DFT results

Calculations on TiSiC2 in P63mc, No. 186 (under uniaxial strain of +1.5% in the [11-20] direction, other dimensions fixed) with GGA-PBEsol yield a calculated bandgap of 1.1 eV.
With HISS, we obtain for SrV2O5 in Pmmn, No. 59 a calculated bandgap of 4.6 eV.
With HSE12s, we obtain for AuAg2Sn4 in C2/m, No. 12 (+3% (001) biaxial strain, out-of-plane dimension fixed) an electronic DOS in a window of about ±0.2 eV centered on the Fermi energy of 0.353 states/eV per atom.
Calculations on Au4In3Sn3Sb2 in R3m, No. 160 (under biaxial strain of +1% in the (0001) plane) with PBEsol+D3(BJ) yield a calculated bandgap of 0.0 eV.